Within r²SCAN, a Ga atom (bonded to 4 O; 3.33 Å from the defect) at an O vacancy holding one H (charge +1; as H on metal; the missing O was bonded to 2 Ga and 1 Zn; nearest metals Zn at 1.9 Å, Ga at 2.0 Å, Ga at 3.1 Å, Zn at 3.3 Å and Zn at 3.5 Å) in amorphous Ga-Zn-O with Ga:Zn = 1:1 (remark: not checked against measurements; a learned potential made the glass; without the cell's charged background, about 0.2 eV higher per unit of positive charge; with the core hole its sign may differ) is found to have an initial-state Ga 1s binding-energy shift (relative to its element's mean in the defect-free film) of 0.15 eV and an initial-state Ga 1s binding-energy shift (relative to the same atom without the defect) of 0.09 eV.

Within binary-encounter-Bethe (BEB) theory on G0W0 levels//ωB97X-D3(BJ), gaseous Pt(CO)4 (name: tetracarbonylplatinum) (remark: not checked against measurements) is found to have a peak total electron-impact ionization cross section of 18.2 Å² and an electron energy at the peak of the ionization cross section of 88 eV.

Within r2SCAN on r2SCAN+rVV10 geometries, a free-standing (110) film of 4 cation layers cut from α-PbO2-type (Pbcn) TiO2 (indexed on a 4.5 × 5.5 × 4.9 Å cell, with 2 HF taken up on each face per 35 Å² cell) (remark: not checked against measurements) is found to have a surface energy (mean of both faces, relative to the crystal and free HF at 0 K) of -0.53 J/m2 and an energy change from the bare film (per HF taken up, negative if favorable) of -1.842 eV.

The etch step (*O)3SiF + HCl(g) → (*O)2SiClF + *OH (HCl breaking the Si-O back bond) on a-SiO$_{2}$ (4.1 F/nm²) (fourfold-coordinated Si, initially 1.56 Å from F and 1.61/1.62/1.64 Å from its O neighbors, 1.64 Å bond dissociates, 1.45 nm² simulation cell) was studied in HSE06-D3(BJ)//r2SCAN+rVV10 with a ωB97M-V cluster correction (remark: r2SCAN+rVV10 missed its lab check on barriers; one patch of a glass that a learned potential made; one site of one small amorphous model; the surface is metastable, as it has a lower form), where its activation barrier (from the adsorbed state) equals 1.61 eV, its transition-state energy (relative to the separated reactants) equals 1.31 eV, its reverse barrier equals 1.98 eV and its overall barrier (largest rise from any state to a later one) equals 1.61 eV.

A surface Hf atom (bonded to 6 O, and to N of the adsorbate; 1.1 Å below the adsorbate-free surface's top heavy atom) beside intact adsorbed NH3 on hydroxylated m-HfO$_{2}$(001) slab with 7.6 bridge-bonded OH per nm² of surface (coverage 0.95 × 10¹⁴ cm⁻²) was studied in r2SCAN ΔSCF on r2SCAN+rVV10 geometries (remark: its lab check passed, but had no case like this; less sure for a transition metal in a compound), where its core-level Hf 4f7/2 binding-energy shift (relative to the substrate's own line) equals -0.01 eV, its initial-state part of the Hf 4f7/2 shift (relative to the substrate's own line) equals -0.23 eV and its final-state (screening) part of the Hf 4f7/2 shift (relative to the substrate's own line) equals 0.22 eV.

Within r2SCAN with HSE06 band edges, a sodium-on-tantalum substitution ($\mathrm{Na_{Ta}}$) in orthorhombic Ta$_{3}$N$_{5}$ [Cmcm] (4c Wyckoff site, 6 N neighbors, mean distance 2.08 Å) (remark: a charge may not be stable; such peaks were too low in GaN) is found to have an emission peak if radiative (hole capture at charge -1) of 0.72 eV.

Within DD-RSH-CAM, a fluorine-on-tellurium substitution ($\mathrm{F_{Te}}$) in α-MoTe$_{2}$ is found to have a distance from the F atom to its nearest neighbour, Mo (charge 0) of 2.12 Å and a displacement of the F atom from the lattice site (charge 0) of 0.72 Å.

The reaction Si-Si + NH3 → Si-NH2 + H-Si of one molecule with one Si-Si bond in amorphous hydrogenated silicon-rich nitride (SiN:H) with 13 atomic percent hydrogen (simulation cell Si$_{52}$N$_{56}$H$_{16}$) (one typical bond, r = 2.34 Å, attacked Si with CN_N = 3 and CN_Si = 1, leaving Si with CN_N = 2 and CN_Si = 2, leaving-atom angles to the bond 98°/118°/121°) was studied in PBE0-D3(BJ) on r2SCAN+rVV10 geometries (remark: barely checked against measurements; the glass is a bond-switching model; other bonds change too; probably about 0.2 eV too low, to judge by coupled cluster on molecules; includes the molecule's move from another atom, where it may react more easily; leaves out any barrier to the bond's final parting), where its activation barrier (from the molecule's lowest state beside the bond) equals 1.42 eV.